InGaZnO4 (amorphous, low density, 4.75 g/cm³), H atom (neighbours In at 1.80 Å (which has 4 O); nearest O at 2.76 and 2.79 Å) at interstitial H (charge -1; as H on metal; nearest metals In at 1.8 Å, Ga at 3.0 Å, Ga at 3.0 Å, In at 3.0 Å and Zn at 3.1 Å); HSE06 on r²SCAN geometries (remark: such values missed their lab check, which had only other elements; a learned potential made the glass; usually not the lowest form at this charge); quadrupolar coupling C_Q(²H) 0.048 MHz; ηQ 0.09